Simulation summary

crystal  theory  remark  result
the reaction NH* + O* → OH* + N* on Ru(0001)  optB88-vdW//rev-vdW-DF2  the same calculation in rev-vdW-DF2 missed its lab check  reaction barrier referenced to the separately adsorbed reactants 1.75 eV
gas-phase reaction RuCl → Ru + Cl  ωB97M(2)//PBE0-D3(BJ)  not checked against measurements; spin-orbit coupling is treated only roughly  bond dissociation enthalpy at 298 K 348.9 kJ mol⁻¹